Computed values

We ran r²SCAN+rVV10 on a top In atom (originally bonded to 5 O) on pristine bixbyite In2O3(111) surface (surface unit cell of 1.78 nm²) and found that its In Bader charge is 1.91 e and its length of the shortest bond between In and a surface atom is 2.10 Å.